DFT results

LDA gives MgZn3O4 in Pm (Pm order with 42% unlike pairs) an energy measured from that of the Pm ordering with an unlike-pair fraction of 38% of -0.789 meV per atom.